DFT results

Compound, Symmetry, Case, Method, Remark, Isotropic ²⁷Al HFCC [MHz], ²⁷Al anisotropic hyperfine constant b (A∥ = a + 2b) [MHz]
alpha-Al2O3, "R-3c, rhombohedral", "pair made of C incorporated on the Al sublattice and Ca incorporated on the Al sublattice, charge +1, spin 1/2, about C1 symmetry, nucleus: Al with 6 O at 1.83 to 1.97 Å, 1.83 Å from the atom with the most spin", r2SCAN on HSE06 geometries, "a lower, rearranged state exists; the isotropic part lacks core polarization", -22.5, 0.68
w-AlN, -, "Sb incorporated on the N sublattice, charge +1, spin 1/2, about C3v symmetry, nucleus: Al with 4 N at 1.88 to 1.89 Å, 4.56 Å from the atom with the most spin, mean of 6 alike", DFT-HSE06, the isotropic part lacks core polarization, 0.49, 0.35